{"formula": "reduced-density amorphous InGaZnO₄ (ρ = 4.75 g cm⁻³)", "case": "Ga atom (bonded to 4 O; 3.44 Å from the defect) at interstitial H (charge -1; as a hydroxyl; nearest metals Zn at 2.5 Å, In at 2.6 Å, Zn at 2.6 Å, In at 3.0 Å and Zn at 3.0 Å)", "xc": "LAK on r²SCAN geometries", "remark": "such values missed their lab check; a learned potential made the glass; it may ionize in a larger cell; metals trap two of the electrons, and in HSE06 such forms are almost never as stable as charge +1", "quadrupole interaction constant C_Q of the ⁷¹Ga nucleus [MHz]": 21.2}